First-principles data

[r2SCAN+rVV10] AgErTe2 (P3m1, trigonal): ΔE_f = -1.02 eV atom⁻¹
[HSE] BaBeSi2O6 (P1, triclinic): calculated E_g (direct) = 7.44 eV
[HSE] Li3AuS2 (P4_2/mcm, tetragonal): calculated E_g (direct) = 3.22 eV
[r2SCAN+U] MnFeVO5 (C2/c): max. atomic moment = 4.15 Bohr magnetons, volume magnetization μ_0M = 0.00 T, E(lowest non-FM order) − E(FM) = -103 meV per magnetic atom
[r2SCAN+rVV10] CsNaSe (P6_3/mmc, hexagonal): ΔE_f = -1.26 eV atom⁻¹
[r²SCAN] Pd6PtCd2Tl (Cmmm, orthorhombic), spin polarization neglected: ΔE_f = -0.27 eV atom⁻¹
[r²SCAN] Na2WO4 (Fddd, orthorhombic): B_0 = 38 GPa
[r2SCAN+rVV10] Ba2TiSnS6 (P-3m1, trigonal): magnetization M = 0.00 Bohr magnetons per atom
[r²SCAN] YFe2GaC (Cmcm): ρ_calc = 6.55 g/cm³, E_compound − E_competing phases = 54 meV/atom, atomization energy per atom = 5.08 eV atom⁻¹, density of states at the Fermi level = 0.42 per eV per atom
[r2SCAN+U] ZnNiF5 (C2, monoclinic): magnetization M = 0.14 Bohr magnetons per atom
[r²SCAN] Li2ZnO2 (P3_221, trigonal): magnetization M = 0.00 Bohr magnetons per atom
[r²SCAN] CrMnFe4As2 (Amm2, orthorhombic): E_compound − E_competing phases = 45 meV/atom, density of states at the Fermi level = 0.45 per eV per atom
[GGA-PBE] BiCrTeO6 (P-31c, trigonal): calculated E_g (direct) = 0.95 eV
[HSE] Sr3CdTa8O24 (P-31m, trigonal): calculated E_gap with SO coupling = 5.56 eV, ρ_calc = 7.24 g/cm³, E_compound − E_competing phases = 17 meV/atom
[r2SCAN+rVV10] Rb2Zn3GeSb4 (C222): magnetization M = 0.00 Bohr magnetons per atom
[r2SCAN+U+rVV10] Gd2MnFeO6 (P2_1/c, monoclinic): ρ_calc = 7.56 g/cm³, E_compound − E_competing phases = 18 meV/atom
[r2SCAN+rVV10] Cu2MoO4 (C2/c, monoclinic): ΔE_f = -1.41 eV atom⁻¹
[r²SCAN] YFe2H6 (P4/nmm, tetragonal): ρ_calc = 4.85 g/cm³, E_compound − E_competing phases = 165 meV/atom, atomization energy per atom = 3.22 eV atom⁻¹, density of states at the Fermi level = 0.13 per eV per atom
[HSE] RbAcCdTe3 (Cmcm, orthorhombic): calculated E_g (direct) = 2.43 eV
[r2SCAN+rVV10] RbInS2 (I4/mcm, tetragonal): ΔE_f = -1.15 eV atom⁻¹
[r²SCAN] Eu3S2F4 (I4/mmm): max. atomic moment = 6.38 Bohr magnetons, volume magnetization μ_0M = 1.44 T, magnitude of the spin polarisation P at the Fermi energy = 100 %, E(lowest non-FM order) − E(FM) = 4 meV per magnetic atom
[r²SCAN] Li2VBr2Cl2 (Cmmm, orthorhombic): ρ_calc = 3.32 g/cm³, E_compound − E_competing phases = 10 meV/atom, atomization energy per atom = 3.60 eV atom⁻¹
[HSE] K3NbO4 (I-42m, tetragonal): calculated E_g (direct) = 5.15 eV
[r²SCAN] Ag3F8 (Cmce): energy required to liberate one F2 molecule = 1.16 eV per molecule, relative mass loss Δm/m_0 for the first F2 release step = 2.2 %
[GGA-PBE] MgOs2Si (Fm-3m): atomic volume = 13.7 Å³/atom
[r²SCAN] NaAgO (I4/mmm): ΔE_f = -0.92 eV atom⁻¹
[r2SCAN+rVV10] K2PtSb (Cmcm, orthorhombic): atomic volume = 30.2 Å³/atom
[r²SCAN] NaBH4 (R3, rhombohedral): ΔE_f = -0.36 eV atom⁻¹; vs experiment: NaBH4 (Fm-3m): formation enthalpy -191.84 kJ/mol, or -0.33138 eV/atom (single crystal, 298.15 K, solution calorimetry)
[r2SCAN+U] Cr3(BO3)2 (C2/m, monoclinic): max. atomic moment = 2.93 Bohr magnetons, volume magnetization μ_0M = 0.00 T, E(lowest non-FM order) − E(FM) = -167 meV per magnetic atom
[r2SCAN+U] Mn2CrO6 (P1): calculated E_g (direct) = 0.78 eV
[r²SCAN] Li9Sm3Tl4 (C2, monoclinic) (remark: 4f moments left out): magnetization M = 0.00 Bohr magnetons per atom
[a learned potential, on a structure that the potential relaxed and DFT didn't] Sc2Pb (I4/mmm, tetragonal): volume of the MLFF-optimized structure without DFT optimization = 24.06 Å³/atom, MLFF formation energy E_form of the MLFF-optimised structure without DFT re-optimisation = -0.483 eV atom⁻¹, MLP-predicted formation energy with respect to competing phases for a structure relaxed by the MLP only, without DFT = 36 meV/atom